1. amorphous Al2O3 with 7.2 OH per nm², Mo(CO)6 adsorbed on a full inhibitor layer of methanesulfonic acid (bound by MeSO3H + OH* → CH3SO3* + H2O; 3.6 per nm²), 1.11 nm² cell, gas at 10 Pa: transition-state theory on ωB97M-V//r²SCAN+rVV10 (remark: not checked against measurements; one patch of a glass that a learned potential made; the slab has a lower form; with estimated vibrations) base-10 logarithm of the equilibrium fractional coverage of the intact adsorbate at 250 °C, without reactions -7.5